Computed values

| Formula | Space group | Case | Theory | Remark | Defect formation enthalpy ΔHf [eV] |
|---|---|---|---|---|---|
| ordered Cs₀.₅K₀.₅CdSb | P3̄m1 | neutral vacant Sb site (VSb), 24 atoms per supercell, pure elements as reference | SevenNet-l3i5 (machine-learned potential) | - | 1.4 |
| Ba2Pd4AuSb3 | P-4m2 | neutral Pd vacancy (site 1 of 3), 30-atom cell, from the pure elements | HSE06 hybrid DFT | doubtful: it includes the strain energy of another functional's geometry | 1.4 |
| Mo₁₅Co | Pm3̄m | neutral vacant Mo site (VMo) (site 2 of 4), 32-atom cell, Mo-rich growth conditions | r2SCAN meta-GGA | - | 3.2 |
| Sc₂Co₃Pt | R3̄m | neutral vacant Sc site (VSc), 24 atoms per supercell, pure elements as reference | r2SCAN meta-GGA | doubtful | 2.9 |
| RhPd4Cu5 | P4/mmm | neutral Cu-on-Pd antisite (site 1 of 2), 40-atom cell, from the pure elements | vdW-DF2 | doubtful: it includes the strain energy of another functional's geometry | -0.4 |
| ScRu₂Ge₂ | I4/mmm | neutral Ge interstitial (Geᵢ), 25 atoms per supercell, pure elements as reference | optB88-vdW | doubtful: it includes the strain energy of another functional's geometry | 2.2 |
| ordered Sn₀.₂₅Si₁.₂₅Ge₀.₅C | Pm | neutral vacant Si site (VSi) (site 2 of 5), 24 atoms per supercell, pure elements as reference | mBEEF | doubtful: it includes the strain energy of another functional's geometry | 0.1 |
| Sr₂Au₃AgGa₄ | P4̄m2 | neutral vacant Sr site (VSr), 30 atoms per supercell, pure elements as reference | HSE06 hybrid DFT | doubtful: it includes the strain energy of another functional's geometry | 3.2 |
| WCrFeAl | F4̄3m | neutral antisite Fe on the Cr sublattice (FeCr), 32 atoms per supercell, pure elements as reference | MACE-MPA-0 (machine-learned potential) | - | -0.5 |
| Hf₂TiPd₄As₄ | P1 | neutral antisite Hf on the As sublattice (HfAs) (next to 2 Hf, 4 Pd and 2 Ti), 33 atoms per supercell, pure elements as reference | HSE06 hybrid DFT | doubtful: it includes the strain energy of another functional's geometry | 1.1 |
| YAgS₂ | Pnma | neutral vacant Y site (VY), 32 atoms per supercell, pure elements as reference | OFR2 | doubtful: it includes the strain energy of another functional's geometry | 7.8 |
| MgZn₆O₇ | R3 | neutral H interstitial (Hᵢ), 28 atoms per supercell, pure elements as reference | AM05 | doubtful: it includes the strain energy of another functional's geometry | 1.3 |
| ordered MnClBr₀.₅I₀.₅ | Cm | neutral vacant I site (VI), 24 atoms per supercell, pure elements as reference | optB88-vdW | doubtful: it includes the strain energy of another functional's geometry | 3.0 |
| Pd₆NiAg | P4/mmm | neutral antisite Pd on the Ag sublattice (PdAg), 32 atoms per supercell, pure elements as reference | PET-OMat-S (machine-learned potential) | - | 0.1 |
| ordered Zr₁.₅Ti₁.₅TaSi₄ | Pm | neutral vacant Zr site (VZr) (site 1 of 3), 32 atoms per supercell, pure elements as reference | HSE06 hybrid DFT | doubtful: it includes the strain energy of another functional's geometry | 3.5 |
| Ti4TaV3Si8 | Pmm2 | neutral V-on-Ti antisite (site 4 of 4), 32-atom cell, from the pure elements | HSE06 hybrid DFT | doubtful: it includes the strain energy of another functional's geometry | 0.4 |
| Rh₃Ge₂ | P3̄m1 | neutral vacant Ge site (VGe), 30-atom cell, Ge-rich growth conditions | SG4 | doubtful: it includes the strain energy of another functional's geometry | 3.8 |
| Co₄Ni₃Ag | P2/m | neutral vacant Ag site (VAg), 32 atoms per supercell, pure elements as reference | DFT (PBEsol) | - | 0.3 |
| SrPd₄In | F4̄3m | neutral antisite Pd on the Sr sublattice (PdSr), 24 atoms per supercell, pure elements as reference | r²SCAN+rVV10 | - | 2.3 |
| Ba₂CdTeO₆ | R3̄ | neutral vacant O site (VO), 30 atoms per supercell, pure elements as reference | r2SCAN meta-GGA | - | 3.3 |
| Zr₂Ta₄C₅Si | Pm | neutral N interstitial (Nᵢ), 24 atoms per supercell, pure elements as reference | DFT (PBEsol) | - | 0.1 |
| La₂RuIrP₂O₂ | P4̄m2 | neutral vacant O site (VO) (site 2 of 2), 32 atoms per supercell, pure elements as reference | r2SCAN meta-GGA | - | 5.8 |
| La₂WO₆ | P2₁/c | neutral vacant O site (VO) (site 1 of 3), 36 atoms per supercell, pure elements as reference | DFT (PBEsol) | - | 5.7 |
| Sb₃Se₄ | - | neutral vacant Sb site (VSb) (site 1 of 2) in a sheet, 28-atom cell, Sb-rich growth conditions | DFT (PBEsol) | - | -0.2 |